r2SCAN+rVV10 run on (0001)-oriented molybdenum sulfoselenide surface [P-3m1, trigonal], Se-terminated, with Mo beneath finished: cleavage energy = 22.3 meV/Å², tensile surface stress averaged over directions = 0.1 N/m